First-principles data

| compound | symmetry | case | functional | remark | result |
|---|---|---|---|---|---|
| wurtzite Al0.67Sc0.33N doped with 2.08% Lu on the cation sites | - | single-domain, fully relaxed Al31Sc16LuN48 supercell, one special quasi-random structure | HSE06 hybrid DFT | the same calculation in r2SCAN+rVV10 missed its lab check | piezoelectric constant d33 24.2 pm/V; piezoelectric constant d31 -8.7 pm/V; piezoelectric constant d15 -2.2 pm/V; piezoelectric constant d33,f of a clamped film (along c) 12.66 pm/V |
| interstitial O in amorphous Ga2O3 | - | at a site where it rests at charge 0 as a peroxide ion, with O bonded to Ga at 1.92 Å, Ga at 2.08 Å, and O bonded to Ga at 1.89 Å, Ga at 2.10 Å | HSE06 (relaxed in HSE06) | a learned potential made the glass; not checked against measurements, and a related check on crystals missed; one site in one model; includes a lasting rearrangement of the glass | transition level below conduction band (-1/-2) 1.96 eV; transition level above valence band (0/-2) 2.01 eV; transition level above valence band (-1/-2) 1.75 eV |
| Zn-doped tetragonal (P42/nmc) Hf0.5Zr0.5O2 with Zn on 3.12% of cation sites and compensating vacancies on 1.56% of O sites | - | εxx = εyy = 0% referred to the polar phase's (001) plane, this phase's own lowest-energy orientation, one SQS realization, Zr16Hf15ZnO63 | r2SCAN+rVV10 | - | effective coordination number of O 3.2; mean bond length of O 2.132 Å |
| CoCp2 adsorbed on amorphous SiO2 with 4.1 OH per nm² | - | molecular adsorbate, areal density 0.69 nm⁻² | HSE06-D3//r2SCAN+rVV10 | the same calculation in r2SCAN+rVV10 missed its lab check; one small patch, and a learned potential made the glass; the surface is metastable, as it has a lower form | adsorption energy (negative if bound) -0.97 eV |
| O vacancy in amorphous In–Zn–O with a cation ratio In:Zn of 1:1 | - | O coordination 1 In + 2 Zn, mean of 3 sites, Fermi level at EC, versus ½O2 | HSE06 hybrid DFT | a learned potential made the glass; not checked against measurements | formation energy (charge +2) 3.04 eV |
| Mo(NH2)Br3 bound to the (001) face of β-Mo2N terminated by both molybdenum and nitrogen | - | - | rev-vdW-DF2 | - | shortest bond from adsorbate Mo to surface Mo 2.85 Å; shortest bond from adsorbate Br to surface Mo 2.63 Å; shortest bond from adsorbate N to surface Mo 2.14 Å; longest Mo-Br bond length within the adsorbate 2.60 Å; Mo-N bond length within the adsorbate 2.09 Å; N-H bond length within the adsorbate 1.03 Å |
| OH-terminated amorphous TiO2 (4.1 OH nm⁻²) | - | reaction MoCl5 → MoCl4* + Cl* at a full inhibitor layer of butanethiol (bound by BuSH + OH* → C4H9S* + H2O; 2.7 per nm²), less one molecule per cell,, in-plane cell area 1.46 nm² | HSE06-D3(BJ)//r2SCAN+rVV10 | not checked against measurements; one patch of a glass that a learned potential made | reaction energy (from the separated reactants to the adsorbed products) -1.85 eV |
| diffusion of the N vacancy along the (10-12) twin boundary in WC-type TaN | - | - | RPBE | not checked against measurements | segregation energy from the same defect in bulk TaN (negative if bound) -1.72 eV |
| 4H-silicon carbide | - | Ti interstitial (Ti(i)), spin-polarized, total moment 3 μB at charge state +1 and 2 μB at charge state 0 | HSE06 hybrid DFT | the spin is unsure; from an extrapolated curve; such barriers missed their lab check, and real ones can be far lower | classical capture barrier from the configuration-coordinate curves (electron capture at charge +1) 0.01 eV |
| interstitial oxygen near the interfaces of a HfO2/SiO2 bilayer dielectric on Si(001) | - | 6.5 Å into the Si from interface 1, the upper (001) face of Si against SiO2, bonded to 2 Si at charge 0 | HISS | one site in one model; shallow levels aren't counted | stable charge across the gap of Si 0.00 e |
| R-type H-MoTe2 homobilayer undergoing interlayer translation from AbA BcB to AbA CaC registry | - | under +1% biaxial strain, stacking listed bottom to top, anions in uppercase | optB86b-vdW | the same calculation in r2SCAN+rVV10 missed its lab check; sensitive to the choice of valence shells | width of a shear domain wall (Frenkel-Kontorova model) 3.13 nm |
| SnF4 in its bulk form | I4/mmm | etch reaction SnF4(s) + Hacac(g) → SnF3(acac)(g) + HF(g) | ωB97M-V//r2SCAN+rVV10 | only r2SCAN+rVV10 has a lab check's verdict | overall reaction energy per atom removed 1.44 eV |